crystal	symmetry	case	functional	remark	result
TiSSe	#186	2D sheet, layer count 5	DFT (LDA)	doubtful: the k-mesh, or the interpolation on it, may be too coarse	density of states within about 0.2 eV of the Fermi level 0.286 states/eV per atom
CdSiCTe	R3m	(11-20) surface, 5.8 Å film	WC	-	calculated smallest direct gap 0.850 eV
ZrOSe	P4/nmm	(100) surface, 7.3 Å film	HSE06@PBE	-	calculated smallest direct gap 2.200 eV
TiSi	#65	(100) surface, film 5.4 angstroms in thickness	PET-OMAD-S (machine-learned potential)	-	surface energy 1.74 J/m2
TiNbN2	#141	-	SCAN	-	density of states within about 0.4 eV of the Fermi level 0.442 states/eV per atom
SrFe2As2	I4/mmm	(100) surface, 4.0 Å film	DFT-PBE	doubtful	electron affinity 4.27 eV
cotunnite-type CaH2	Pnma	neutral H vacancy (11-fold site), 24-atom cell, Ca-rich	PW91	doubtful: it includes the strain energy of another functional's geometry	defect formation energy 0.35 eV
YScAl4N6	#8	C-on-N substitution (site 2 of 4), 1-in-18 replacement	DFT-PBE	-	net spin moment of the cell 1 μB; largest spin moment on one atom 0.671 μB